Calculated properties

With SevenNet-0 (machine-learned potential), we obtain for MnAs2O6 in P-31m (-2.4% uniaxial strain along [11-20], other dimensions held) an elastic strain energy of 5.770 meV per atom and a uniaxial stress (tension positive) of -7.182 GPa.

Calculations on titanium orthosilicate in Cmmm (-2% (001) biaxial strain) with MACE-MPA-0+D3(BJ) (machine-learned potential) yield an elastic strain energy of 10.74 meV per atom and a mean in-plane stress (negative in compression) of -9.757 GPa.

With PET-OMat-S (machine-learned potential), we obtain for hexagonal lanthanum oxysulphide (-1.2% (11-20) biaxial strain) an elastic strain energy of 2.902 meV per atom and a mean in-plane stress (negative in compression) of -1.995 GPa.

With TPSS, we obtain for marcasite-type ruthenium diantimonide (-2% (001) biaxial strain) an elastic strain energy of 18.53 meV per atom and a mean in-plane stress (negative in compression) of -7.091 GPa.